Calculated properties

Q: What does GGA-PBEsol give for CaMg3Bi2N6 (P1, triclinic)?
A: The bulk modulus K is 100 GPa.

Task: estimate the GGA-PBEsol result for Ca2Rh3Zn (R-3m, rhombohedral).
Answer: bulk modulus K 118 GPa

Q: What does MACE-MPA-0 (machine-learned potential) give for CdHg2Zn2S5 (I-4m2, tetragonal)?
A: The bulk modulus K is 57 GPa.

Task: estimate the rVV10 result for Sn3S4Se2 (P3m1, trigonal).
Answer: bulk modulus K 36 GPa